[GGA-PBEsol] BP15Pd48 [Cm, #8]: bulk modulus B_0 = 180 GPa
[r2SCAN+D4] 1T-rhodium ditelluride [P-3m1, #164]: bulk modulus B_0 = 57 GPa
[r²SCAN] Sc6Sb5Se [C2/m]: bulk modulus B_0 = 72 GPa
[r2SCAN+rVV10] YPdGa2 [Cmcm]: bulk modulus B_0 = 111 GPa
[r2SCAN+rVV10] NS4Sc5 [Immm, #71]: bulk modulus B_0 = 120 GPa
[r²SCAN] BeLa12Ni23Rh36 [P-6m2, #187]: bulk modulus B_0 = 175 GPa
[r²SCAN] Ca3P4Pd2Zn2 [P-3m1, #164]: bulk modulus B_0 = 83 GPa
[r²SCAN] ZnScAlO4 [Cmcm]: bulk modulus B_0 = 179 GPa